DFT results

| formula | space group | system | method | remark | result |
|---|---|---|---|---|---|
| amorphous Al₂O₃ with 7.2 × 10¹⁴ F atoms/cm² | - | MoO2Cl2 adsorbed on a full inhibitor layer of aniline (bound by aniline → aniline*; 0.9 per nm²), supercell area 1.11 nm², p_gas = 10 Pa | transition-state theory on r2SCAN+rVV10 | not checked against measurements; one patch of a glass that a learned potential made; the slab has a lower form; with estimated vibrations | log10 θeq of the intact molecule at 400 °C, neglecting reactions -6.0 |
| gas-phase ion-pair formation e⁻ + MoCl4(NCMe)2 → MoCl4(NCMe)⁻ + MeCN⁺ + e⁻ | - | NCMe: acetonitrile | r2SCAN-D4//ωB97X-D3(BJ) | not checked against measurements | thermochemical onset at 0 K 10.00 eV |
| bixbyite indium oxide | Ia-3 | chlorine interstitial defect, ground-state configuration along the migration path | r²SCAN | not checked against measurements | P_min (q = -1, EF at VBM), lowest principal value of the elastic dipole tensor Pij (P > 0 for expansion) 13.3 eV; intermediate principal component of the defect elastic dipole in charge state -1, Fermi energy at the valence-band maximum, positive for a defect that expands the host 29.2 eV; highest principal component of the elastic dipole tensor, P_max (charge state -1, Fermi level at the valence band maximum, positive for expansion of the host) 29.2 eV |
| 3-layer stack of InSe in AbbA CaaC AbbA stacking | - | anions in capital letters, lowest plane first, field D/ε0 applied along the stacking axis, positive bottom to top, atoms not allowed to move, steps give the vacuum over the slab relative to that under it, omitting the drop the field alone would produce | r2SCAN+rVV10 | not checked against measurements | potential step at an applied field of 2 V/nm 4323.6 mV |
| Cl replacing Al at the coincidence interface of NiAl(110) with O-terminated α-quartz SiO₂(0001) | - | on the most open Al position, 1 solute per 1.74 nm², 15:8 surface-cell ratio, 30° in-plane rotation, SiO₂ under 2.9% and 0.8% strain | r²SCAN | not checked against measurements; an idealized interface, with no sites tried inside the SiO2; the partner has distorted; a lower, rearranged form isn't counted; the solute relaxes over 1 Å off that site | ΔE_seg from a substitutional site in bulk NiAl (negative = attractive) -3.93 eV |
| Al3Zr | I4/mmm | Mg on Al's site, the 4e Al site, D023 structure | PBEsol + defect scattering theory | not checked against measurements | isotropic average of the dilute-limit defect resistivity per at.% 3.02 μΩ cm per at.% |
| removal of PF₃ from gaseous IrCl(PF₃)₂ to leave IrCl(PF₃) | - | - | ωB97M-V//ωB97X-D3(BJ) | not checked against measurements; includes a large, rough spin-orbit shift | bond dissociation energy at 0 K 2.33 eV |
| h-BN monolayer, free-standing, with a 21.8° tilt grain boundary of 5- and 7-membered rings with like-atom N-N bonds, and one Cu atom | - | at the energy maximum along the penetration reaction coordinate | r2SCAN+rVV10 | - | sheet deformation energy 6.73 eV |
| single V atom on freestanding monolayer h-BN with a divacancy | - | - | HSE06+rVV10 on r2SCAN+rVV10 geometries | not checked against measurements; leaving the opening costs more | energy barrier for passing through the monolayer from the landing site 0.65 eV |
| diamond-cubic germanium | - | fluorine interstitial defect | HSE | an unsure finite-size correction; a charge may not be stable; a lower state may be missing; spin-orbit coupling matters here, and is left out; this method missed its lab check | (+/-) level relative to the valence band maximum 0.10 eV; (+/-) level's depth below the conduction band minimum 0.66 eV |
| reaction iPr-dad* → CH3CH(CH3)NCHCNCH(CH3)CH3* + H* on Si-terminated CoSi2(111) | - | iPr-dad: 1,4-diisopropyl-1,4-diazabutadiene | optB88-vdW//rev-vdW-DF2 | the same calculation in rev-vdW-DF2 missed its lab check; the barrier may be too low, as DFT didn't follow the whole path | activation barrier relative to the adsorbed reactant 0.62 eV; apparent activation barrier, referenced to the gas-phase reactant -1.93 eV |
| MgCp2 adsorbed on hydroxylated anatase TiO2(001), with 4.7 terminal OH per nm² | - | molecular adsorption, coverage 0.78 nm⁻² | r2SCAN+rVV10 | partly dissociated, with a bond stretched by over 18%; the real surface's reconstruction is left out | E_def,surf 2.12 eV; adsorbate distortion energy 1.40 eV; ΔE_int of the deformed adsorbate and slab -4.39 eV; non-local dispersion part of the adsorption energy -0.58 eV |
| the reaction RuH2(PF3)3* → RuH2(PF3)2* + PF3* on Al-terminated RuAl(100) | - | - | harmonic transition-state theory on r2SCAN+rVV10//rev-vdW-DF2 | the same calculation in rev-vdW-DF2 missed its lab check on barriers; an adsorbate has partly split | log10 kb (s⁻¹ per site, unit coverages) at 300 °C -11.0 |
| anatase polymorph of TiO₂ with 1 O-site vacancy and substitution of 2 Ti by Y per 8 formula units | - | stress-free P1 structure, lowest-energy arrangement identified | r2SCAN+rVV10 | not checked against measurements; the anatase cell is probably only metastable; the anatase cell is partly reconstructed | O character of the VBM 0.91; Ti character of the VBM 0.07; titanium character of the conduction-band-edge states 0.95; oxygen character of the conduction-band-edge states 0.05 |
| a parallel bilayer of SnS2 on H-MoTe2 in AbA BcA stacking | - | sites lettered from the bottom, anions in capitals, strained to a common lattice | optB86b-vdW | not checked against measurements | potential step ΔV (upper minus lower vacuum) -299.4 mV; interlayer shear mode (SM) frequency for rigid layers 20.1 cm-1; layer-breathing mode (LBM) frequency for rigid layers 30.7 cm-1 |
| amorphous In-Ga-Zn oxide (In:Ga:Zn = 10:1:1) | - | O atom (bonded to 3 In; 3.78 Å from the defect) at an O vacancy holding one H (charge -1; as H on metal; the missing O was bonded to 4 In; nearest metals In at 2.2 Å, In at 2.2 Å, In at 2.2 Å, In at 2.3 Å and In at 3.6 Å) | r²SCAN | such values missed their lab check; a learned potential made the glass; it may ionize in a larger cell; metals trap two of the electrons, and in HSE06 such forms are almost never as stable as charge +1 | nuclear quadrupole coupling constant C_Q of ¹⁷O 4.30 MHz; electric-field-gradient (EFG) asymmetry η 0.18 |
| Si₃Ge:Ga (P-4m2, [Ga] = 3.8×10²⁰ cm⁻³, 3.12% of Ge sites) | - | ordered alloy, neutral dopants in a periodic supercell, undoped r2SCAN lattice parameters, without SOC | TASK on r2SCAN geometries | not checked against measurements | M_rms·V_cell for dopant scattering of holes (q = 0.49 Å⁻¹, states 0.25 eV from Ev) 30 eV Å³ |
| amorphous 1:3:2 indium-gallium-zinc oxide | - | interstitial H (charge 0; with a neutral H atom or a hole on O) | r²SCAN | not checked against measurements; a learned potential made the glass; such forms are almost never the stable ones; most sites ionize in HSE06 | mean overall electron spin resonance rms line width due to In, Ga and H hyperfine structure across 9 sites 20.3 mT; rms width of the whole ESR spectrum from In, Ga and H hyperfine splittings (smallest of 9 sites) 7.7 mT; square root of the second central moment of the full In, Ga and H EPR hyperfine pattern, maximum over 9 sites 43.1 mT; 1σ dispersion across 9 sites of the root-mean-square width of the complete electron paramagnetic resonance spectrum from In, Ga and H hyperfine couplings 10.3 mT |
| freestanding (110)-oriented rutile SnO₂ (P42/mnm) film 3 cation layers thick | - | unpassivated | r2SCAN+rVV10 | not checked against measurements | out-of-plane distance between metal-ion layers 1 and 2, numbered from each free surface and averaged over the two 3.396 Å |
| one Ir atom on free-standing monolayer 1H-MoS2 with O in place of both S atoms of one column | - | - | HSE06+rVV10 on r2SCAN+rVV10 geometries | not checked against measurements | energy barrier for passing through the monolayer from the landing site 2.55 eV |
| an isolated pair of neutral B and N atoms | - | lowest electronic state found, relative to the separate atoms | scalar-relativistic PBE0 | not checked against measurements | interaction potential at an internuclear distance of 0.25 Å 565.6 eV; interaction potential at an internuclear distance of 0.3 Å 376.6 eV; interaction potential at an internuclear distance of 0.35 Å 262.7 eV; interaction potential at an internuclear distance of 0.4 Å 190.9 eV; interaction potential at an internuclear distance of 0.45 Å 143.6 eV; interaction potential at an internuclear distance of 0.5 Å 110.7 eV |
| adsorbate-free W(110) surface | - | ordered monolayer of the thiol C8H18S (R-SH → RS* + ½ H2, R = octyl), 4.04 molecules per square nanometre, with 2 in the computational cell | optB88-vdW on rev-vdW-DF2 geometries | this kind of calculation missed its lab check; such changes were mostly too negative; noisy by about 0.05 eV | overlayer-induced change in work function ΔW -2.00 eV |
| titanium trialuminide | I4/mmm | free-standing (101) slab, 0.79 nm thick,, D022 structure, 9 atomic layers, both faces Al-terminated and cut 0.87 Å above the next Al layer, 300 K, current along [010] | r²SCAN | not checked against measurements | ballistic-limit G/W (chemical potential shift Δμ = -0.2 eV) 5.90 G₀/nm; ballistic-limit G/W (chemical potential shift Δμ = -0.1 eV) 4.95 G₀/nm; ballistic-limit G/W (chemical potential shift Δμ = +0.1 eV) 3.84 G₀/nm; ballistic-limit G/W (chemical potential shift Δμ = +0.2 eV) 3.03 G₀/nm |
| amorphous 3:1:2 indium-gallium-zinc oxide | - | In atom (bonded to 6 O; 3.80 Å from the defect) at an O vacancy holding two H (charge +2; as one H on metal and a hydroxyl; the missing O was bonded to 2 In, 1 Ga and 1 Zn; nearest metals In at 2.0 Å, In at 2.2 Å, Ga at 2.2 Å, Zn at 2.9 Å and Ga at 3.4 Å) | r²SCAN | not checked against measurements; a learned potential made the glass; without the cell's charged background, about 0.2 eV higher per unit of positive charge; with the core hole its sign may differ | initial-state contribution to the In 1s binding energy shift from the average over In atoms in the defect-free film -0.11 eV; defect-induced initial-state shift in the In 1s binding energy of the same atom 0.11 eV |